DFT results

t-phase HfO2 (P42/nmc) with 6.25% Nd (cation-site basis) and 1.56% compensating O vacancies (O-site basis), lattice-matched to the polar phase's (001) plane under -2% biaxial strain, own minimum-energy orientation, cation disorder from a single Hf30Nd2O63 SQS by LDA (remark: the same calculation in r2SCAN+rVV10 missed its lab check; the tetragonal cell is distorted, and is tetragonal only on average) => film energy relative to the polar orthorhombic phase (Pca2_1) film 19.4 meV per formula unit
Rh in Fm-3m, cleavage along a (111) plane doped with In at Rh sites, 4.0 In atoms/nm² (1 per 4 primitive surface cells), charge-neutral supercell, cleaved between atomic layers 2.19 Å apart by RPBE on rescaled r²SCAN geometries (remark: the same calculation in r2SCAN missed its lab check; may be of another magnetic state) => change in relaxed work of separation per In atom (bulk-to-surface segregation energy, negative if embrittling) -1.09 eV, relative change in relaxed cleavage energy compared with the pristine crystal -18.5 %
RuSi in Pm-3m, free-standing 0.96 nm diameter [110] nanowire, 24 atoms per repeat, as Ru12Si12, 300 K, current along the wire by r2SCAN (remark: not checked against measurements) => ballistic-limit conductance (chemical potential shift Δμ = -0.2 eV) 7.24 G₀, ballistic-limit conductance (chemical potential shift Δμ = -0.1 eV) 7.00 G₀, ballistic-limit conductance (chemical potential shift Δμ = +0.1 eV) 6.71 G₀, ballistic-limit conductance (chemical potential shift Δμ = +0.2 eV) 6.08 G₀
zinc-blende ZnSe in F-43m, Re_{Zn} by DD-RSH-CAM => emission FWHM at 300 K for electron capture in charge state +2 0.27 eV